DFT results

We ran DFT (r2SCAN) on YScCo2Al (Imm2) and found that its aluminum 3p occupation number per atom is 2.5 and its E_F-referenced center of mass of the occupied Al 3p partial DOS is -2.61 eV.
We ran r²SCAN+rVV10 on C14H14CdN6O3S2 (C2/c) and found that its nitrogen 2p occupation number per atom is 3.9, its mean energy of the filled nitrogen 2p states measured from the valence band edge is -4.39 eV, its hydrogen 1s occupation number per atom is 0.6, its mean energy of the filled hydrogen 1s states measured from the valence band edge is -6.57 eV, its sulfur 3p occupation number per atom is 4.4 and its mean energy of the filled sulfur 3p states measured from the valence band edge is -1.86 eV.
We ran DFT (r2SCAN) on Y5Co3 (I4/mcm) and found that its yttrium 4d occupation number per atom is 2.1, its E_F-referenced center of mass of the occupied Y 4d partial DOS is -1.58 eV, its cobalt 3d occupation number per atom is 7.9 and its E_F-referenced center of mass of the occupied Co 3d partial DOS is -1.82 eV.
When Sr5Mn3O12F (P63/m) is calculated with r²SCAN+U, the manganese 3d occupation number per atom is 4.8, the mean energy of the filled manganese 3d states measured from the valence band edge is -4.38 eV, the oxygen 2p occupation number per atom is 5.0, the mean energy of the filled oxygen 2p states measured from the valence band edge is -2.94 eV, the fluorine 2p occupation number per atom is 5.8 and the mean energy of the filled fluorine 2p states measured from the valence band edge is -3.61 eV.
We ran r²SCAN+rVV10 on Cs2Mg3GeAs4 (C222) and found that its cesium 5p occupation number per atom is 6.0, its mean energy of the filled cesium 5p states measured from the valence band edge is -8.69 eV, its germanium 4s occupation number per atom is 1.3, its mean energy of the filled germanium 4s states measured from the valence band edge is -8.94 eV, its germanium 4p occupation number per atom is 2.6 and its arsenic 4s occupation number per atom is 1.8.
When SrLa4Cr5O15 (C2/m) is calculated with r²SCAN+U, the lanthanum 5d occupation number per atom is 1.1, the E_F-referenced center of mass of the occupied La 5d partial DOS is -3.75 eV, the lanthanum 4f occupation number per atom is 0.2, the E_F-referenced center of mass of the occupied La 4f partial DOS is -2.66 eV, the chromium 3d occupation number per atom is 4.1 and the E_F-referenced center of mass of the occupied Cr 3d partial DOS is -2.70 eV.
We ran r²SCAN+rVV10 on Rb2TcIBr5 (I4mm) and found that its bromine 4p occupation number per atom is 5.4 and its mean energy of the filled bromine 4p states measured from the valence band edge is -1.94 eV.
We ran r²SCAN+U on Pb2MnAlO2(BO3)2 (P21/c) and found that its aluminum 3p occupation number per atom is 0.7, its mean energy of the filled aluminum 3p states measured from the valence band edge is -5.63 eV, its boron 2p occupation number per atom is 1.1, its mean energy of the filled boron 2p states measured from the valence band edge is -5.63 eV, its oxygen 2p occupation number per atom is 5.0 and its mean energy of the filled oxygen 2p states measured from the valence band edge is -4.01 eV.
We ran DFT (r2SCAN) on Ca5Ge2N6 (C2/m) and found that its germanium 4s occupation number per atom is 1.0, its mean energy of the filled germanium 4s states measured from the valence band edge is -10.00 eV, its germanium 4p occupation number per atom is 1.2, its mean energy of the filled germanium 4p states measured from the valence band edge is -3.32 eV, its nitrogen 2p occupation number per atom is 4.6 and its mean energy of the filled nitrogen 2p states measured from the valence band edge is -1.61 eV.
When C15H10BrHgI2N3O (P21/m) is calculated with r²SCAN+rVV10, the bromine 4p occupation number per atom is 5.0 and the mean energy of the filled bromine 4p states measured from the valence band edge is -2.77 eV.
When Co2Rh2IrPt2 (C2/m) is calculated with DFT (r2SCAN), the cobalt 3d occupation number per atom is 7.6, the E_F-referenced center of mass of the occupied Co 3d partial DOS is -2.84 eV, the rhodium 4d occupation number per atom is 8.3, the E_F-referenced center of mass of the occupied Rh 4d partial DOS is -2.92 eV, the iridium 5d occupation number per atom is 7.9 and the E_F-referenced center of mass of the occupied Ir 5d partial DOS is -3.44 eV.
When Nd2Ir3Ge5 (Ibam) is calculated with DFT (r2SCAN), the neodymium 5d occupation number per atom is 2.3, the E_F-referenced center of mass of the occupied Nd 5d partial DOS is -2.87 eV, the iridium 5d occupation number per atom is 8.1, the E_F-referenced center of mass of the occupied Ir 5d partial DOS is -3.20 eV, the germanium 4s occupation number per atom is 1.4 and the E_F-referenced center of mass of the occupied Ge 4s partial DOS is -9.26 eV.